Formula  Case  Theory  Remark  Log10 of the binding constant at 25 °C
aqueous complex formation ([Sn(C2H8NO)(OH)(H2O)3]^2+ + C2H7NO = [Sn(C2H8NO)2(OH)2]^2+ + 2 H2O)  ligand, in any protonation state: ethanolamine  r2SCAN-D4/SMD//B3LYP-D4 with no outer waters  the same calculation in ωB97M-V/SMD missed its lab check; the method's mean absolute error on like measurements is 10.1 log units  7.7